DFT results

| Crystal | Space group | System | Theory | Remark | Result |
|---|---|---|---|---|---|
| monoclinic zirconium(IV) oxide | No. 14 | Pd_Zr, charge -1, spin 1/2, about C1 symmetry, nucleus: O with 1 Pd at 1.97 Å and 2 Zr at 2.03 to 2.13 Å, 1.97 Å from the atom with the most spin | PBEsol on HSE06 geometries | - | ¹⁷O isotropic hyperfine coupling constant -11.4 MHz; ¹⁷O anisotropic HFCC A_aniso (A∥ = A_iso + 2A_aniso) -3.88 MHz; quadrupolar coupling constant χ of oxygen-17 -5.63 MHz; Voronoi spin population of the atom 0.022 electrons |
| o-hafnium(IV) oxide | No. 29 | Ti_Hf, charge -1, spin 1/2, about C1 symmetry, nucleus: O with 1 Ti at 2.03 Å and 2 Hf at 2.10 Å, 2.03 Å from the atom with the most spin | PBEsol on HSE06 geometries | the electron may be partly the host's own | ¹⁷O isotropic hyperfine coupling constant 4.72 MHz; ¹⁷O anisotropic HFCC A_aniso (A∥ = A_iso + 2A_aniso) -1.33 MHz; quadrupolar coupling constant χ of oxygen-17 1.65 MHz; Voronoi spin population of the atom 0.013 electrons |
| alpha-Al2O3 | R-3c | Ge on Al's site next to Ge on Al's site, charge -1, spin 1/2, about C1 symmetry, nucleus: O with 3 Al at 1.81 to 1.97 Å and 1 Ge at 1.97 Å, 1.97 Å from the atom with the most spin | r²SCAN on HSE06 geometries | this charge is never the stable one; in a test radical the isotropic part was over 25% off the all-electron value | ¹⁷O isotropic hyperfine coupling constant -115 MHz; ¹⁷O anisotropic HFCC A_aniso (A∥ = A_iso + 2A_aniso) -18.3 MHz |
| HfZrO4 | Pc | Al on Hf's site next to interstitial H, polar orthorhombic phase, Hf and Zr in alternate (001) planes, charge +1, spin 1/2, about C1 symmetry, nucleus: O with 1 H at 0.98 Å, 1 Al at 1.94 Å, 1 Zr at 2.43 Å and 1 Hf at 2.59 Å, 2.48 Å from the atom with the most spin | PBEsol on HSE06 geometries | a lower, rearranged state exists | ¹⁷O isotropic hyperfine coupling constant -15.7 MHz; ¹⁷O anisotropic HFCC A_aniso (A∥ = A_iso + 2A_aniso) -15.5 MHz; quadrupolar coupling constant χ of oxygen-17 -4.08 MHz; Voronoi spin population of the atom 0.088 electrons |
| rutile tin(IV) oxide | No. 136 | Ga_Sn-N_O, charge -1, spin 1/2, about C2v symmetry, nucleus: O with 3 Sn at 2.06 to 2.08 Å, 2.97 Å from the atom with the most spin, mean of 4 alike | PBEsol on HSE06 geometries | - | ¹⁷O isotropic hyperfine coupling constant -1.03 MHz; ¹⁷O anisotropic HFCC A_aniso (A∥ = A_iso + 2A_aniso) -2.68 MHz; quadrupolar coupling constant χ of oxygen-17 6.34 MHz; Voronoi spin population of the atom 0.015 electrons |
| periclase (magnesium monoxide) | - | Li_Mg-v_Mg, charge -1, spin 1, about C2v symmetry, nucleus: O with 6 Mg at 2.09 to 2.15 Å, 2.89 Å from the atom with the most spin, mean of 2 alike | r²SCAN on HSE06 geometries | in a test radical the isotropic part was over 25% off the all-electron value | ¹⁷O isotropic hyperfine coupling constant -3.21 MHz; ¹⁷O anisotropic HFCC A_aniso (A∥ = A_iso + 2A_aniso) -3.97 MHz |
| rutile germanium(IV) oxide | No. 136 | Tc_Ge, charge +2, spin 1/2, about D2h symmetry, nucleus: O with 3 Ge at 1.89 to 1.90 Å, 3.44 Å from the atom with the most spin, mean of 4 alike | PBEsol on HSE06 geometries | - | ¹⁷O isotropic hyperfine coupling constant -6.29 MHz; ¹⁷O anisotropic HFCC A_aniso (A∥ = A_iso + 2A_aniso) -2.41 MHz; quadrupolar coupling constant χ of oxygen-17 8.03 MHz; Voronoi spin population of the atom 0.013 electrons |
| monoclinic gallium sesquioxide | - | Mg_Ga-Mg_Ga, charge +1, spin 3/2, on the Ga site with 6 O at a mean 2.00 Å and the Ga site with 6 O at a mean 2.00 Å, about C1 symmetry, nucleus: O with 2 Ga at 1.91 to 2.12 Å and 1 Mg at 2.15 Å, with the most spin | HSE06 | - | ¹⁷O isotropic hyperfine coupling constant -17.2 MHz; ¹⁷O anisotropic HFCC A_aniso (A∥ = A_iso + 2A_aniso) -43.4 MHz; quadrupolar coupling constant χ of oxygen-17 -14.2 MHz; asymmetry parameter of the electric-field-gradient (EFG) tensor 0.40; Voronoi spin population of the atom 0.885 electrons; local s-channel spin population (PAW-sphere projection) 0.013 electrons |
| rutile (titanium(IV) oxide) | - | Zn_Ti, charge -1, spin 1/2, about Cs symmetry, nucleus: O with 2 Ti at 2.09 Å and 1 Zn at 2.11 Å, with the most spin | PBEsol on HSE06 geometries | this charge is never the stable one | ¹⁷O isotropic hyperfine coupling constant -21.6 MHz; ¹⁷O anisotropic HFCC A_aniso (A∥ = A_iso + 2A_aniso) -81.4 MHz; quadrupolar coupling constant χ of oxygen-17 -7.47 MHz; Voronoi spin population of the atom 0.569 electrons |
| hexagonal La2O3 | P-3m1 | Al on La's site next to Zr on La's site, charge 0, spin 1/2, about Cs symmetry, nucleus: O with 1 Al at 1.78 Å, 1 Zr at 2.34 Å and 2 La at 2.51 Å, 2.34 Å from the atom with the most spin | DD-PBE0 on HSE06 geometries | this charge is never the stable one | ¹⁷O isotropic hyperfine coupling constant -13.3 MHz; ¹⁷O anisotropic HFCC A_aniso (A∥ = A_iso + 2A_aniso) -2.51 MHz; quadrupolar coupling constant χ of oxygen-17 -1.52 MHz; Voronoi spin population of the atom 0.052 electrons |
| quartz (silicon(IV) oxide) | No. 154 | Hf_Si-Sn_Si, charge +1, spin 1/2, about C1 symmetry, nucleus: O with 1 Sn at 2.01 Å and 1 Hf at 2.28 Å, with the most spin | DD-PBE0 on HSE06 geometries | - | ¹⁷O isotropic hyperfine coupling constant -57.4 MHz; ¹⁷O anisotropic HFCC A_aniso (A∥ = A_iso + 2A_aniso) -138 MHz; quadrupolar coupling constant χ of oxygen-17 -14.5 MHz; Voronoi spin population of the atom 0.962 electrons |
| wurtzite zinc monoxide | No. 186 | Cu_Zn-v_O, charge 0, spin 1/2, about Cs symmetry, nucleus: O with 1 Cu at 1.91 Å and 3 Zn at 2.00 Å, 1.91 Å from the atom with the most spin | HSE06 | this charge is never the stable one | ¹⁷O isotropic hyperfine coupling constant -42.7 MHz; ¹⁷O anisotropic HFCC A_aniso (A∥ = A_iso + 2A_aniso) -19.0 MHz; quadrupolar coupling constant χ of oxygen-17 -2.34 MHz; asymmetry parameter of the electric-field-gradient (EFG) tensor 0.02; Voronoi spin population of the atom 0.109 electrons; local s-channel spin population (PAW-sphere projection) 0.006 electrons |
| HfSiO4 | I41/amd | F on O's site next to a vacancy of O, charge -2, spin 1/2, about Cs symmetry, nucleus: O with 1 Si at 1.64 Å and 2 Hf at 2.05 to 2.32 Å, 2.32 Å from the atom with the most spin, mean of 2 alike | r²SCAN on HSE06 geometries | in a test radical the isotropic part was over 25% off the all-electron value | ¹⁷O isotropic hyperfine coupling constant -4.34 MHz; ¹⁷O anisotropic HFCC A_aniso (A∥ = A_iso + 2A_aniso) -2.98 MHz |